{"formula": "thermal ALD of Ni2Si on Ni-terminated δ-Ni2Si(100) (axes b < a < c) from Ni(dmap)2, then Si2H6", "case": "doses: 10 Pa for 2 s then 100 Pa for 10 s, with 5 s purges, dmap: 1-dimethylamino-2-propoxide", "xc": "a mean-field microkinetic model on rev-vdW-DF2 (worse than guessing on published processes)", "remark": "this model missed its lab check; growth from the precursor alone may be false; the model has no sink for the precursor's carbon, so any that stays limits growth; saturation is unsure, as dense layers rebuild the surface; no growth of Ni2Si, with solid SiO2 favoured; that may be false, as this functional puts deposition too far uphill", "net Ni growth per cycle (100 °C) [atoms/nm²]": 0.00, "net Si growth per cycle (100 °C) [atoms/nm²]": 0.00, "net Ni growth per cycle (200 °C) [atoms/nm²]": 0.011, "net Si growth per cycle (200 °C) [atoms/nm²]": 0.023, "net Ni growth per cycle (300 °C) [atoms/nm²]": 0.016, "net Si growth per cycle (300 °C) [atoms/nm²]": 0.032}
{"formula": "thermal ALD of NiSi2 on Si-terminated NiSi2(111) from Ni(dmap)2, then SiH3Cl", "case": "doses: 10 Pa for 2 s then 100 Pa for 10 s, with 5 s purges, dmap: 1-dimethylamino-2-propoxide", "xc": "a mean-field microkinetic model on optB88-vdW//rev-vdW-DF2 (worse than guessing on published processes)", "remark": "this model missed its lab check; growth from the precursor alone may be false; the model has no sink for the precursor's carbon, so any that stays limits growth; saturation is unsure, as dense layers rebuild the surface; no growth of NiSi2, with solid SiO2 favoured; that may be false, as this functional puts deposition too far uphill", "net Ni growth per cycle (100 °C) [atoms/nm²]": 0.00, "net Si growth per cycle (100 °C) [atoms/nm²]": 0.00, "net Ni growth per cycle (400 °C) [atoms/nm²]": 0.00, "net Si growth per cycle (400 °C) [atoms/nm²]": 0.0055}
{"formula": "thermal-mode ALD of NiSi, step 1 Ni(CH2CHCH2)2, step 2 SiH3N(CH3)2, on the NiSi(111) growth surface with both Ni and Si in the terminating layer", "case": "doses: 10 Pa for 2 s then 100 Pa for 10 s, with 5 s purges", "xc": "a mean-field microkinetic model on optB88-vdW//rev-vdW-DF2 (worse than guessing on published processes)", "remark": "this model missed its lab check; growth from the precursor alone may be false; the model has no sink for the precursor's carbon, so any that stays limits growth; no growth of NiSi, with solid C favoured; that may be false, as this functional puts deposition too far uphill; not yet steady", "net Ni growth per cycle (100 °C) [atoms/nm²]": 0.0069, "net Si growth per cycle (100 °C) [atoms/nm²]": 0.031}